Calculated properties

We ran transition-state theory on rev-vdW-DF2//r2SCAN+rVV10 on MoCl5 adsorbed on a full inhibitor layer of 2,2,6,6-tetramethyl-3,5-heptanedione (enol) (bound by Hthd + OH* → C11H19O2* + H2O; 1.4 per nm²) on amorphous SiO2 with 4.1 OH/nm² (supercell area 1.45 nm², p_gas = 10 Pa) (remark: not checked against measurements; one patch of a glass that a learned potential made; the reference layer relaxed to a lower form; the slab has a lower form; with estimated vibrations) and found that its common logarithm of the fraction of sites occupied by the intact molecule at equilibrium at 400 °C, disregarding reactions is -9.2.

We ran r2SCAN+rVV10 on the etch step *AgBr + *Br → AgBr2(g) (the Ag is an adatom, and takes Br from the terrace) on Ag(111) with 0.9×10¹⁴ Br/cm² on its terrace (1.15 nm² supercell) (remark: not checked against measurements) and found that its ΔE to the adsorbed final state, prior to desorption is -0.02 eV and its reaction energy to the adsorbed product in its lowest form found is -0.11 eV.

When a surface O atom (bonded to 2 H and Hf; donating an H bond to O; 0.1 Å above the adsorbate-free surface's top heavy atom) beside reacted hexafluoroacetylacetone (enol) (split into C5HF6O2 (on Hf) and H (on O)) on monoclinic HfO2(-111) hydroxylated to 2.3 bridged and 2.3 terminal OH groups/nm² (θ = 0.76 nm⁻²) is calculated with r2SCAN+rVV10 (remark: other products may be lower), the shortest O–H bond length is 0.97 Å, the longest O–H bond length is 1.00 Å, the d_O-Hf is 2.26 Å and the H···O hydrogen-bond length (as donor) is 1.66 Å.

We ran vdW-DF2 on Si2Cl6 on clean Ru(0001) (coverage 0.99 × 10¹⁴ cm⁻², molecular state) (remark: the same calculation in r2SCAN+rVV10 missed its lab check; at best metastable, as a reacted form is lower in r2SCAN+rVV10) and found that its adsorption energy (negative if bound) is -0.50 eV.